PBE0-D3(BJ) predicts that the gas-phase reaction SnH2(OH2) → SnH2 + H2O has an interatomic distance from tin to the oxygen atom of the leaving ligand in the reactant of 2.455 Å, a total Wiberg-Mayer bond order to the leaving ligand of 0.27, a relaxed stretching force constant of the bond being broken of 44 N/m, a QTAIM charge of the leaving ligand in the reactant of 0.05 e and an electronic dissociation energy with fragments kept at their geometries in the reactant of 60 kJ/mol.